{"compound": "trigonal NbWS2Se2", "space_group": "#156", "method": "PBEsol", "density of states within about 0.4 eV of the Fermi energy [states/eV per atom]": 0.384}